Computed values

We ran r²SCAN on the (10-11) surface of HfNiSi [R-3m] (7.0 Å film) and found that its work function is 4.09 eV.